formula	symmetry	theory	result
orthorhombic PRbS2Se	Immm	r2SCAN with spin–orbit coupling	VB spin splitting 0.00 meV; valence-band spin-splitting coefficient α 0.00 eV Å; CB spin splitting 0.00 meV; conduction-band spin-splitting constant α 0.00 eV Å
monoclinic C19H17N	P21	r2SCAN with spin–orbit coupling	VB spin splitting 0.00 meV; CB spin splitting 0.00 meV
tetragonal AsHNa2	I4mm	r2SCAN with spin–orbit coupling	VB spin splitting 0.00 meV; CB spin splitting 0.00 meV; conduction-band spin-splitting constant α 0.14 eV Å
monoclinic AsGeKSe3	P21/m	r2SCAN with spin–orbit coupling	VB spin splitting 0.00 meV; valence-band spin-splitting coefficient α 0.00 eV Å; CB spin splitting 0.00 meV; conduction-band spin-splitting constant α 0.00 eV Å
Na(ClO2)F2	Cmcm	r2SCAN with spin–orbit coupling	VB spin splitting 0.00 meV; valence-band spin-splitting coefficient α 0.00 eV Å; CB spin splitting 0.00 meV; conduction-band spin-splitting constant α 0.00 eV Å
monoclinic O8SrTiV2	C2/c	r2SCAN with spin–orbit coupling	VB spin splitting 0.00 meV; valence-band spin-splitting coefficient α 0.00 eV Å; CB spin splitting 0.00 meV; conduction-band spin-splitting constant α 0.00 eV Å
C24H16N2	P-1	r2SCAN with spin–orbit coupling	VB spin splitting 0.00 meV; valence-band spin-splitting coefficient α 0.00 eV Å; CB spin splitting 0.00 meV; conduction-band spin-splitting constant α 0.00 eV Å
kermesite (OS2Sb2)	-	r2SCAN with spin–orbit coupling	VB spin splitting 0.00 meV; valence-band spin-splitting coefficient α 0.00 eV Å; CB spin splitting 0.00 meV; conduction-band spin-splitting constant α 0.00 eV Å
tetragonal Bi2ClO4Y	P4/mmm	r2SCAN with spin–orbit coupling	VB spin splitting 0.00 meV; valence-band spin-splitting coefficient α 0.00 eV Å; CB spin splitting 0.00 meV; conduction-band spin-splitting constant α 0.00 eV Å
Dion–Jacobson Ca2O10RbTa3	-	r2SCAN with spin–orbit coupling	VB spin splitting 0.00 meV; valence-band spin-splitting coefficient α 0.00 eV Å; CB spin splitting 0.00 meV; conduction-band spin-splitting constant α 0.00 eV Å
monoclinic BiLi3Mg2O6	C2/m	r2SCAN with spin–orbit coupling	VB spin splitting 0.00 meV; valence-band spin-splitting coefficient α 0.00 eV Å; CB spin splitting 0.00 meV; conduction-band spin-splitting constant α 0.00 eV Å
monoclinic H3LiZn	P21/m	r2SCAN with spin–orbit coupling	VB spin splitting 0.00 meV; valence-band spin-splitting coefficient α 0.00 eV Å; CB spin splitting 0.00 meV; conduction-band spin-splitting constant α 0.00 eV Å
trigonal CeCl6NaRb	P-31c	r2SCAN with spin–orbit coupling	VB spin splitting 0.00 meV; valence-band spin-splitting coefficient α 0.00 eV Å; CB spin splitting 0.00 meV; conduction-band spin-splitting constant α 0.00 eV Å
monoclinic Cu2S2Sn	Pm	r2SCAN with spin–orbit coupling	VB spin splitting 5 meV; valence-band spin-splitting coefficient α 0.08 eV Å; CB spin splitting 56 meV
triclinic C12H10Cl2N6O8	P-1	r2SCAN with spin–orbit coupling	VB spin splitting 0.00 meV; valence-band spin-splitting coefficient α 0.00 eV Å; CB spin splitting 0.00 meV; conduction-band spin-splitting constant α 0.00 eV Å
orthorhombic CaSnSr	Pnma	r2SCAN with spin–orbit coupling	VB spin splitting 0.00 meV; valence-band spin-splitting coefficient α 0.00 eV Å; CB spin splitting 0.00 meV; conduction-band spin-splitting constant α 0.00 eV Å